{"compound": "orthorhombic CuAuTa₂Se₅", "space_group": "Cmcm, #63", "method": "r2SCAN+rVV10", "volumetric mass density [g/cm3]": 8.09, "formation energy with respect to competing phases [meV per atom]": 223, "crystal binding energy relative to isolated atoms [eV atom⁻¹]": 4.72, "density of states at the Fermi energy [per eV per atom]": 0.33}
{"compound": "PtIn2Te5", "space_group": "R-3m", "method": "HSE06+D3", "volumetric mass density [g/cm3]": 8.39}
{"compound": "AlPO4", "space_group": "P42/m", "method": "r2SCAN", "volumetric mass density [g/cm3]": 2.13, "formation energy with respect to competing phases [meV per atom]": 314, "crystal binding energy relative to isolated atoms [eV atom⁻¹]": 5.60, "expt.": "AlPO4 (trigonal, P3121): density = 2.56 g/cm³ (single crystal, 298 K)"}
{"compound": "monoclinic Zr₂W₃B₃", "space_group": "P2₁/m, #11", "method": "r2SCAN", "volumetric mass density [g/cm3]": 12.12, "formation energy with respect to competing phases [meV per atom]": 75, "crystal binding energy relative to isolated atoms [eV atom⁻¹]": 7.28, "density of states at the Fermi energy [per eV per atom]": 0.29}